Simulation summary

Task: estimate the vdW-DF2 result for Cu (copper) ([001], [110] shear strain component = +3.6%).
Answer: density of states within about 0.2 eV of the Fermi level 0.295 states/eV per atom, mean Fermi velocity 11.59 10⁵ m/s, Drude plasma energy (mean over directions) 9.031 eV, resistivity times mean free path, ρλ (mean over directions) 7.079 10⁻¹⁶ Ω m², energy relative to the unstrained cell 5.252 meV/atom and shear stress 2.587 GPa
In experiments on unstrained Cu (Fm-3m), the plasma energy is 9 eV (approximate, Drude plasma energy).

Q: What does DFT-r2SCAN give for Pd5Ge (space group C2/m)?
A: The density of states within about 0.2 eV of the Fermi level is 0.550 states/eV per atom.

Task: estimate the DFT-HSE06 result for RbVTe3 (space group C2221).
Answer: density of states within about 0.2 eV of the Fermi level 0.164 states/eV per atom

Q: What does DFT-r2SCAN give for Ti2SiC (space group P4/mmm) (+1% uniaxial strain along [100], other dimensions held)?
A: The density of states within about 0.2 eV of the Fermi level is 0.162 states/eV per atom, the mean Fermi velocity is 3.924 10⁵ m/s, the energy relative to the unstrained cell is 1.225 meV/atom and the uniaxial stress, positive in tension is 2.903 GPa.

Task: estimate the DFT-PBEsol result for LaMnFeGe2 (space group I-4m2) (on the lattice of LaMnFeSi2).
Answer: density of states within about 0.2 eV of the Fermi level 0.530 states/eV per atom, spin polarisation near the Fermi level 1.92 % and largest spin moment on one atom 2.321 μB

Q: What does DFT-r2SCAN give for RuIr5 (space group Cmmm) (+3% (001) biaxial strain, out-of-plane dimension fixed)?
A: The density of states within about 0.2 eV of the Fermi level is 0.921 states/eV per atom, the energy relative to the unstrained cell is 62.32 meV/atom and the mean in-plane stress, positive in tension is 21.79 GPa.

Q: What does DFT-r2SCAN give for Ni2CuAl (space group I4/mmm)?
A: The density of states within about 0.2 eV of the Fermi level is 0.307 states/eV per atom, the mean Fermi velocity is 7.070 10⁵ m/s, the Drude plasma energy (mean over directions) is 6.154 eV, the Drude plasma energy (in the basal plane) is 5.114 eV, the Drude plasma energy (along c) is 7.831 eV and the resistivity times mean free path, ρλ (mean over directions) is 9.791 10⁻¹⁶ Ω m².

Q: What does DFT-HSE06 give for Hf6N2O (space group P-31m) (lattice fixed to that of Ti6N2O)?
A: The density of states within about 0.2 eV of the Fermi level is 0.449 states/eV per atom.

Task: estimate the rVV10 result for Ag2LaPtGa (space group I4mm).
Answer: density of states within about 0.2 eV of the Fermi level 0.396 states/eV per atom

Task: estimate the DFT-PBEsol result for VTi3C4 (space group Cmmm).
Answer: density of states within about 0.2 eV of the Fermi level 0.315 states/eV per atom, shear modulus (Hill average) 205.4 GPa, Young's modulus (Hill average) 496.1 GPa, Poisson's ratio (Hill average) 0.208, longitudinal speed of sound in a polycrystal 10.29 km/s and transverse speed of sound in a polycrystal 6.246 km/s

Q: What does DFT-r2SCAN give for MoRhNi (space group P63/mmc) (lattice fixed to that of TaRhNi)?
A: The density of states within about 0.2 eV of the Fermi level is 1.002 states/eV per atom, the spin polarisation near the Fermi level is 54.41 % and the largest spin moment on one atom is 0.606 μB.

Q: What does DFT-r2SCAN give for LaCuGaAl2 (space group Imm2)?
A: The density of states within about 0.2 eV of the Fermi level is 0.263 states/eV per atom, the Drude plasma energy (mean over directions) is 4.425 eV and the resistivity times mean free path, ρλ (mean over directions) is 19.43 10⁻¹⁶ Ω m².

Task: estimate the DFT-r2SCAN result for Sc2Ti4C3 (space group C2/m) (lattice fixed to that of Zr4Sc2C3).
Answer: density of states within about 0.2 eV of the Fermi level 0.729 states/eV per atom

Q: What does DFT-r2SCAN give for Ru2Si (space group P-62m)?
A: The density of states within about 0.2 eV of the Fermi level is 0.662 states/eV per atom.

Task: estimate the DFT-HSE06 result for Ag2ZnPbTe4 (space group I-42m) (at a pressure of 1 GPa).
Answer: density of states within about 0.2 eV of the Fermi level 0.082 states/eV per atom

Q: What does HSE06+D3(BJ) give for Nb4C2SeSTe2 (space group Cm) (+1% biaxial strain in the (100) plane) (remark: doubtful)?
A: The density of states within about 0.2 eV of the Fermi level is 0.115 states/eV per atom.

Q: What does HSE12s give for VTi2SiC4 (space group P3m1)?
A: The density of states within about 0.2 eV of the Fermi level is 0.195 states/eV per atom.

Task: estimate the LDA (VWN) result for IrRhZnAl (space group F-43m) (-0.8% (110) biaxial strain).
Answer: density of states within about 0.2 eV of the Fermi level 0.252 states/eV per atom and mean Fermi velocity 9.042 10⁵ m/s

Q: What does DFT-HSE06 give for Ti3Pt (space group Pm-3n) (at a pressure of 1.5 GPa)?
A: The density of states within about 0.2 eV of the Fermi level is 0.883 states/eV per atom.

Task: estimate the DFT-r2SCAN result for Sb2O2Te (space group I4/mmm).
Answer: density of states within about 0.2 eV of the Fermi level 0.075 states/eV per atom

Task: estimate the DFT-r2SCAN result for CsCl-type PdAl ([110], [001] shear strain component = +3.38%).
Answer: density of states within about 0.2 eV of the Fermi level 0.298 states/eV per atom, mean Fermi velocity 10.96 10⁵ m/s, energy relative to the unstrained cell 4.841 meV/atom and shear stress 3.292 GPa

Task: estimate the DFT-PBEsol result for RuSeF (space group P3m1) (remark: doubtful: the run may have ended in a false, metastable or unconverged electronic or spin state).
Answer: density of states within about 0.2 eV of the Fermi level 0.961 states/eV per atom, mean Fermi velocity 2.059 10⁵ m/s and largest spin moment on one atom 0.000 μB

Task: estimate the DFT-PBEsol result for NiAs-type chromium(II) telluride.
Answer: density of states within about 0.2 eV of the Fermi level 0.730 states/eV per atom, spin polarisation near the Fermi level 43.07 % and largest spin moment on one atom 3.295 μB
As measured, it has an ordered moment of 2.45 μB (NiAs type, for Cr).

Task: estimate the DFT-PBEsol result for Mn5Cu (space group Cmmm) (remark: doubtful).
Answer: density of states within about 0.2 eV of the Fermi level 1.207 states/eV per atom, spin polarisation near the Fermi level 22.43 % and largest spin moment on one atom 1.625 μB

Q: What does DFT-HSE06 give for MgAgCu2 (space group P4/mmm)?
A: The density of states within about 0.2 eV of the Fermi level is 0.235 states/eV per atom and the mean Fermi velocity is 13.39 10⁵ m/s.

Task: estimate the DFT-r2SCAN result for Zn2Ge (space group Fm-3m).
Answer: density of states within about 0.2 eV of the Fermi level 0.177 states/eV per atom and mean Fermi velocity 10.44 10⁵ m/s

Q: What does SCAN give for Mo4VRu (space group P4/mmm)?
A: The density of states within about 0.2 eV of the Fermi level is 0.841 states/eV per atom.

Q: What does PBEsol+SOC give for PdRh2 (space group I4/mmm)?
A: The density of states within about 0.2 eV of the Fermi level is 1.770 states/eV per atom.

Task: estimate the r²SCAN+rVV10 result for WV2 (space group Fd-3m).
Answer: density of states within about 0.2 eV of the Fermi level 0.505 states/eV per atom

Task: estimate the rev-vdW-DF2 result for VPt5 (space group Cmmm).
Answer: density of states within about 0.2 eV of the Fermi level 1.170 states/eV per atom, spin polarisation near the Fermi level 21.69 % and largest spin moment on one atom 0.697 μB

Q: What does HSEsol give for Sc2ZnSi2 (space group P4/mbm)?
A: The density of states within about 0.2 eV of the Fermi level is 0.204 states/eV per atom.

Q: What does PBEsol+SOC give for MnO (manganous oxide) (space group P42/mmc) (remark: not the ground state)?
A: The density of states within about 0.2 eV of the Fermi level is 0.588 states/eV per atom, the largest spin moment on one atom is 3.091 μB and the largest orbital moment on one atom, in size is 0.019 μB.
Measurements on MnO (Fm-3m) find an ordered moment of 5 μB (for Mn, neutron diffraction).